{"compound": "B2 MgAu", "system": "(110) surface plane, 6.9 Å film", "method": "DFT (LDA)", "DOS within ~0.2 eV of EF [states/eV per atom]": 0.413}
{"compound": "rock-salt TaC", "system": "(110) surface plane, 7.9 Å film", "method": "DFT-PBEsol", "DOS within ~0.2 eV of EF [states/eV per atom]": 0.437}
{"compound": "ordered MoSi0.5Ge0.5", "system": "(100) thin film, about 10 Å thick, with W for the outermost Mo", "method": "DFT-PBEsol", "DOS within ~0.2 eV of EF [states/eV per atom]": 0.735}
{"compound": "NiFe", "system": "(110) film, about 10 Å thick", "method": "WC", "DOS within ~0.2 eV of EF [states/eV per atom]": 0.814, "largest local spin magnetic moment μ_spin [Bohr magnetons]": 2.984}
{"compound": "O1-CoO2", "space_group": "P-3m1", "system": "sheet, 1 layer", "method": "optB88-vdW", "DOS within ~0.2 eV of EF [states/eV per atom]": 0.752, "spin polarization near the Fermi level [%]": -82.44, "largest local spin magnetic moment μ_spin [Bohr magnetons]": 0.756}
{"compound": "cementite-type Pd3P", "system": "(010) surface plane, 11.1 Å film", "method": "DFT-PBEsol", "DOS within ~0.2 eV of EF [states/eV per atom]": 0.339}
{"compound": "cubic GdS", "space_group": "Fm-3m", "method": "PBE+D4+U", "remark": "not the ground state", "DOS within ~0.2 eV of EF [states/eV per atom]": 0.423, "avg. Fermi velocity vF [10⁵ m/s]": 9.241, "spin polarization near the Fermi level [%]": 3.04, "largest local spin magnetic moment μ_spin [Bohr magnetons]": 6.881}
{"compound": "hexagonal VMoN2", "space_group": "P-6m2", "system": "(11-20) surface plane, 7.1 Å film", "method": "DFT (LDA)", "DOS within ~0.2 eV of EF [states/eV per atom]": 0.612}
{"compound": "RbMnTe2", "space_group": "I-4m2", "system": "(100) surface, 6.5 Å film", "method": "DFT-PBEsol", "DOS within ~0.2 eV of EF [states/eV per atom]": 0.351, "spin polarization near the Fermi level [%]": 95.98, "largest local spin magnetic moment μ_spin [Bohr magnetons]": 3.970}
{"compound": "hexagonal ThCd3", "space_group": "P63/mmc", "system": "(0001) surface plane, 7.3 Å film", "method": "DFT-r2SCAN", "remark": "doubtful", "DOS within ~0.2 eV of EF [states/eV per atom]": 0.751}
{"compound": "CoSi", "system": "(110) film, about 10 Å thick", "method": "DFT (LDA)", "DOS within ~0.2 eV of EF [states/eV per atom]": 0.790, "spin polarization near the Fermi level [%]": -3.17, "largest local spin magnetic moment μ_spin [Bohr magnetons]": 0.351}
{"compound": "TaNbS4", "space_group": "Cm", "method": "PBE+D3(BJ)", "DOS within ~0.2 eV of EF [states/eV per atom]": 0.753}